compound & theory & remark & 300 K min. thermal conductivity (Cahill-Pohl) [W/(m K)] & Cahill-Pohl minimum thermal conductivity at high temperature [W/(m K)] & longitudinal wave velocity [km s⁻¹] & transverse acoustic velocity [km s⁻¹] \\
\hline
a-Sn$_{0.1}$Ge$_{0.5}$Sb$_{0.1}$Te$_{0.3}$ & r²SCAN+rVV10 & a learned potential made the glass; its conductivities tend to be high & 0.38 & 0.39 & 3.08 & 1.72 \\
a-Te$_{63}$Se$_{20}$Ge$_{17}$ & r²SCAN+rVV10 & a learned potential made the glass; its conductivities tend to be high & 0.23 & 0.23 & 2.13 & 1.17 \\